Computed values

Formula & Symmetry & System & Functional & Remark & Result \\
\hline
β-gallium oxide & No. 12 & substitutional lithium on the gallium site, q = -1, S = 1/2, 4-fold coordinated Ga site with a mean O–Ga distance of 1.84 Å, approximate Cs symmetry & DD-PBE0 on HSE06 geometries & - & net spin on all the Ga atoms -0.02 electrons; net spin on all the Li atoms 0.00 electrons; net spin on all the O atoms 1.02 electrons \\
Ta3B4 & Immm & (110) top surface, current along [1-10], single crystal with fully diffuse surfaces & r²SCAN + a Boltzmann size-effect model & not checked against measurements; its bulk resistivity comes from a calculation that missed its lab check & thin-film resistivity at 295 K (5 nm thick) 16.5 μΩ cm; thin-film resistivity at 295 K (10 nm thick) 12.8 μΩ cm; thin-film resistivity at 295 K (20 nm thick) 10.8 μΩ cm \\